DFT results

| compound | space group | functional | volume per atom [Å³/atom] |
|---|---|---|---|
| Nb2TaTe6 | C2/m | r2SCAN+rVV10 | 27 |
| Sc6Fe2Pb | Immm | r2SCAN | 21 |
| Ru7Np4Sb6 | Im-3m | r2SCAN | 20 |
| SnTi3O8 | Cmmm | r2SCAN | 11 |